[hybrid DFT (HSE06)] trigonal K₂SeF₆ in P3̄m1, No. 164: theoretical least direct gap = 5.73 eV, theoretical band gap with spin-orbit coupling = 5.22 eV
[hybrid DFT (HSE06)] Na5Fe2(CO3)2(PO4)2 in Pm: theoretical least direct gap = 1.23 eV